Simulation summary

Compound	Space group	Method	Result
manganese gallium germanide (Mn4GaGe)	P2/m, #10	r2SCAN meta-GGA	bulk modulus 83 GPa
tungsten osmium silicide (WOsSi3)	I4mm, #107	r2SCAN meta-GGA	volume 13.3 A^3/atom